DFT results

[PBEsol] VNbC2 in P-6m2: ρλ perpendicular to the c-axis = 10.65 10⁻¹⁶ Ω m², ρ0λ along c = 5.631 10⁻¹⁶ Ω m²
[PET-OMAD-S (machine-learned potential)] strontiofluorite (SrF2), at 12 GPa: Voigt–Reuss–Hill shear modulus = 40.08 GPa, E_VRH = 108.8 GPa, elastic tensor component C11 = 182.2 GPa, elastic tensor component C12 = 99.04 GPa, elastic tensor component C44 = 39.09 GPa, Poisson's ratio (Hill) = 0.357 [experiment: SrF2 (Fm-3m) at ambient pressure: shear modulus 34.5 GPa, Young's modulus 89.91 GPa (single crystal), C11 124 GPa (single crystal); SrF2 (cubic, Fm-3m) at ambient pressure: Poisson's ratio 0.29 (polycrystal, 293 K); SrF2 (fluorite, Fm-3m) at ambient pressure: C12 43.05 GPa (single crystal, 300 K, ultrasonic), C44 32.91 GPa (single crystal, 77 K, ultrasonic)]
[PBEsol] Mg4H3F5 in Imm2: crystal density = 2.536 g/cm^3, mean NN distance = 1.961 Å, unit cell dimension a = 6.083 Å, unit-cell edge length b = 6.564 Å, lattice constant c = 6.402 Å, mean bond length at the F site for 3-fold coordination = 1.993 Å
[PBEsol] wurtzite ZnS in P63mc, -1% biaxial strain in the (11-20) plane: unit cell dimension a = 3.759 Å, lattice constant c = 6.140 Å, crystal density = 4.268 g/cm^3, mean NN distance = 2.306 Å, shortest bond length from Zn to its first coordination sphere = 2.306 Å, maximum first-shell Zn–neighbour separation r_max = 2.312 Å [experiment: unstrained ZnS (wurtzite 2H, P63mc): density 4.09 g/cm³ (X-ray density); unstrained ZnS (wurtzite, P63mc): a = 3.82, c = 6.26 Å (300 K)]
[PET-MAD-S 1.6 (machine-learned potential)] V2W in Fd-3m, on the lattice of TaV2: bulk modulus K = 173 GPa
[PBEsol] TiSiC2 in R3m, -0.75% biaxial strain in the (0001) plane: Voigt–Reuss–Hill shear modulus = 58.33 GPa, E_VRH = 159.3 GPa, elastic tensor component C11 = 363.8 GPa, elastic tensor component C12 = 122.3 GPa, elastic tensor component C13 = 104.5 GPa
[r2SCAN] Sn5Si3 in P-43m (remark: doubtful: it includes the strain energy of another functional's geometry): alloy formation energy referenced to the Fd-3m phases of tin and silicon = 151.8 meV/atom
[PET-OMAD-S (machine-learned potential)] LuBS3 in R-3c: bulk modulus K = 63 GPa